First-principles data

aluminum nitride, Ni_Al defect, 1×10²⁰ defects per cm³ in the -2 charge state, 1 unpaired spin each, without phonon-carrier scattering, isotropic average by r2SCAN + T-matrix and Boltzmann transport (remark: this method missed its lab check on dopants that give free carriers; the defect's scattering is probably a little low; leaves out scattering by the defect's spin or reorientation) => relative lowering of the 300 K lattice thermal conductivity 62 %, added lattice thermal resistivity Δ(1/κL) at room temperature 4.8 m K/kW